First-principles data

Calculations on the reaction O-H* + RuO4 → O-RuO3(OH)* on SiOCH, modeled as methylated amorphous SiO2 with 2.8 Si-CH3 and 1.4 OH per nm² (lateral cell area: 1.45 nm²) with r2SCAN+rVV10 (remark: this method missed its lab check on barriers; a lower, reacted state exists; one patch of a glass that a learned potential made; the slab may have a lower form) yield an E_TS − E_IS, with the adsorbed state as initial state (IS) of 1.34 eV.